* Al2PtRh2IrMn2 (P-4m2, no. 115): HSE06 calculated electronic band gap 0.00 eV
* SiGe (Pmma, no. 51): LDA θD^el 445.2 K
* Sn2Cu2Y (P4/nmm, no. 129), +2% biaxial strain in the (001) plane, other dimensions held: r2SCAN (remark: doubtful) density of states within about 0.2 eV of the Fermi energy 0.310 states/eV per atom
* Nb2CaS6 (C2/m, no. 12), -1% uniaxial strain along [100]: HSE06 volume per atom 24.3 Å^3/atom
* Sc4AsS4 (C2/m, no. 12): HSE06 density of states within about 0.2 eV of the Fermi energy 0.212 states/eV per atom
* SnSi3 (P-4m2): GW (G₀W₀@PBE) calculated electronic band gap 0.66 eV
* ReLaNa2N4 (I-4, no. 82): PET-OMat-S (machine-learned potential) volume per atom 17.9 Å^3/atom
* Mg2SnSiN4 (I-4): PET-OMat-S (machine-learned potential) volume per atom 12.5 Å^3/atom
* CoFe2Ge (P4/mmm, no. 123): HSE03 (remark: doubtful) softest optical mode frequency at q = 0 (negative if unstable) 170.8 1/cm
* Ta2Al3 (Cmcm), at 20 GPa: r2SCAN lattice parameter a 2.743 Å, lattice parameter b 24.93 Å, unit-cell parameter c 4.285 Å, calculated density 10.04 g/cc, mean nearest-neighbour (NN) spacing 2.558 Å, smallest first-neighbour distance of tantalum 2.651 Å
* GaAg3Sr4 (Pmm2, no. 25): rVV10 (remark: doubtful: it includes the strain energy of another functional's geometry) E_f -0.35 eV atom⁻¹
* V2Se3 (C2/m, no. 12), +0.8% uniaxial strain along [010]: r²SCAN+D3(BJ) E(ε) − E(0) 0.664 meV atom⁻¹, uniaxial normal stress (compression negative) 1.391 GPa